Calculated properties

Within HSE06+rVV10 on r2SCAN+rVV10 geometries, an isolated W atom on suspended defect-free single-layer 2H-MoS₂, strained 2% biaxially in tension (remark: the same calculation in r2SCAN+rVV10 missed its lab check; a lower state that displaces an atom of the sheet isn't counted) is found to have an adsorption energy at the most stable site, relative to the isolated atom (positive = bound) of 4.31 eV.

single Mo atom on freestanding 1H-MoSe₂ monolayer with an Se divacancy formed by removing the top and bottom Se atoms of one column was studied in rev-vdW-DF2 on r2SCAN+rVV10 geometries (remark: the same calculation in r2SCAN+rVV10 missed its lab check), where its adsorption energy at the most stable site, relative to the isolated atom (positive = bound) equals 4.64 eV, its saddle-point energy for permeation relative to the free atom equals -3.00 eV, its energy of the most strongly bound site measured from the adatom state on the pristine sheet equals -3.52 eV and its E_TS for penetration vs. adatom on the pristine sheet equals -1.88 eV.

Within PBEsol on rescaled r2SCAN geometries, the Ti-B pair (Ti on Cu's site and interstitial B) in Cu (Fm-3m) (108-site supercell, 4.09 Å apart, sharing 1 host neighbour, B beside 6 Cu) (remark: not checked against measurements; the lone B has another site of nearly the same energy) is found to have a binding energy (positive for attraction) of -0.023 eV.

a single Ga adatom on suspended graphene containing a H-passivated divacancy, one H on each of its 4 edge atoms was studied in HSE06+rVV10 on r2SCAN+rVV10 geometries (remark: the same calculation in r2SCAN+rVV10 missed its lab check), where its adsorption energy at the most stable site, relative to the isolated atom (positive = bound) equals 1.22 eV, its saddle-point energy for permeation relative to the free atom equals 0.86 eV, its energy of the most strongly bound site measured from the adatom state on the pristine sheet equals -0.23 eV and its E_TS for penetration vs. adatom on the pristine sheet equals 1.86 eV.

Within r2SCAN+rVV10, one Ta atom on free-standing pristine monolayer h-BN (remark: this method missed its lab check) is found to have an adsorption energy at the most stable site, relative to the isolated atom (positive = bound) of 0.80 eV, a saddle-point energy for permeation relative to the free atom of 3.06 eV, an energy relative to bulk Ta at its deepest site of 7.50 eV and a transition-state energy of through-layer migration, bulk tantalum as reference of 11.37 eV.

one Fe atom on free-standing graphene with a 555-777 divacancy was studied in rev-vdW-DF2 on r2SCAN+rVV10 geometries (remark: the same calculation in r2SCAN+rVV10 missed its lab check), where its adsorption energy at the most stable site, relative to the isolated atom (positive = bound) equals 1.99 eV, its saddle-point energy for permeation relative to the free atom equals -0.29 eV, its energy of the most strongly bound site measured from the adatom state on the pristine sheet equals -1.45 eV and its E_TS for penetration vs. adatom on the pristine sheet equals 0.25 eV.

isolated Zn atom on defective free-standing ML 1H-WSe₂ (one V_Se, upper Se sublayer) was studied in HSE06+rVV10 on r2SCAN+rVV10 geometries (remark: the same calculation in r2SCAN+rVV10 missed its lab check), where its adsorption energy at the most stable site, relative to the isolated atom (positive = bound) equals 1.06 eV, its saddle-point energy for permeation relative to the free atom equals 3.28 eV, its energy of the most strongly bound site measured from the adatom state on the pristine sheet equals -0.84 eV and its E_TS for penetration vs. adatom on the pristine sheet equals 3.49 eV.

Within HSE06+rVV10 on r2SCAN+rVV10 geometries, single Al atom on free-standing monolayer 1H-MoTe₂ with a single Mo vacancy (remark: the same calculation in r2SCAN+rVV10 missed its lab check) is found to have an adsorption energy at the most stable site, relative to the isolated atom (positive = bound) of 5.78 eV and an energy of the most strongly bound site measured from the adatom state on the pristine sheet of -4.03 eV.

single Ir atom on freestanding 1H-WSe₂ monolayer with an Se divacancy formed by removing the top and bottom Se atoms of one column was studied in rev-vdW-DF2 on r2SCAN+rVV10 geometries (remark: the same calculation in r2SCAN+rVV10 missed its lab check), where its adsorption energy at the most stable site, relative to the isolated atom (positive = bound) equals 5.63 eV, its saddle-point energy for permeation relative to the free atom equals -4.82 eV, its energy of the most strongly bound site measured from the adatom state on the pristine sheet equals -2.80 eV and its E_TS for penetration vs. adatom on the pristine sheet equals -1.99 eV.

an isolated W atom on suspended defect-free single-layer 2H-WSe₂, strained 6% biaxially in tension was studied in rev-vdW-DF2 on r2SCAN+rVV10 geometries (remark: the same calculation in r2SCAN+rVV10 missed its lab check), where its adsorption energy at the most stable site, relative to the isolated atom (positive = bound) equals 6.31 eV and its saddle-point energy for permeation relative to the free atom equals -3.54 eV.

Within RPBE on r2SCAN+rVV10 geometries, single Ru atom on freestanding 1T-SnS₂ monolayer with two S vacancies at nearest sites on opposite faces (remark: the same calculation in r2SCAN+rVV10 missed its lab check) is found to have an adsorption energy at the most stable site, relative to the isolated atom (positive = bound) of 5.31 eV, a saddle-point energy for permeation relative to the free atom of -3.90 eV, an energy of the most strongly bound site measured from the adatom state on the pristine sheet of -0.87 eV and an E_TS for penetration vs. adatom on the pristine sheet of 0.54 eV.

single Na atom on freestanding 1H-MoS₂ monolayer with an S divacancy formed by removing the top and bottom S atoms of one column was studied in HSE06+rVV10 on r2SCAN+rVV10 geometries (remark: the same calculation in r2SCAN+rVV10 missed its lab check), where its adsorption energy at the most stable site, relative to the isolated atom (positive = bound) equals 2.55 eV, its saddle-point energy for permeation relative to the free atom equals 3.42 eV, its energy of the most strongly bound site measured from the adatom state on the pristine sheet equals -1.09 eV and its E_TS for penetration vs. adatom on the pristine sheet equals 4.88 eV.

one palladium atom on an unsupported 1H-WSe₂ monolayer with two neighbouring columns of selenium removed was studied in RPBE on r2SCAN+rVV10 geometries (remark: the same calculation in r2SCAN+rVV10 missed its lab check), where its adsorption energy at the most stable site, relative to the isolated atom (positive = bound) equals 3.15 eV, its saddle-point energy for permeation relative to the free atom equals -1.30 eV, its energy of the most strongly bound site measured from the adatom state on the pristine sheet equals -1.98 eV and its E_TS for penetration vs. adatom on the pristine sheet equals -0.14 eV.

Within rev-vdW-DF2 on r2SCAN+rVV10 geometries, one potassium atom on an unsupported 1H-WSe₂ monolayer with two neighbouring columns of selenium removed (remark: the same calculation in r2SCAN+rVV10 missed its lab check) is found to have an adsorption energy at the most stable site, relative to the isolated atom (positive = bound) of 2.36 eV, a saddle-point energy for permeation relative to the free atom of 0.01 eV, an energy of the most strongly bound site measured from the adatom state on the pristine sheet of -1.47 eV and an E_TS for penetration vs. adatom on the pristine sheet of 0.91 eV.

Within rev-vdW-DF2 on r2SCAN+rVV10 geometries, Ru adatom on a free-standing 1T-PtSe₂ monolayer containing a single top-layer Se vacancy (remark: the same calculation in r2SCAN+rVV10 missed its lab check) is found to have an adsorption energy at the most stable site, relative to the isolated atom (positive = bound) of 5.05 eV and an energy of the most strongly bound site measured from the adatom state on the pristine sheet of -1.54 eV.

one W atom on free-standing monolayer 1H-WS2 with a vacancy of one W and all its six S neighbours was studied in r2SCAN+rVV10 (remark: this method missed its lab check; includes a lasting relaxation of the sheet; the empty opening is metastable), where its adsorption energy at the most stable site, relative to the isolated atom (positive = bound) equals 8.68 eV, its saddle-point energy for permeation relative to the free atom equals -8.26 eV, its energy relative to bulk W at its deepest site equals -0.32 eV, its transition-state energy of through-layer migration, bulk tungsten as reference equals 0.10 eV, its energy of the most strongly bound site measured from the adatom state on the pristine sheet equals -7.26 eV and its E_TS for penetration vs. adatom on the pristine sheet equals -6.83 eV.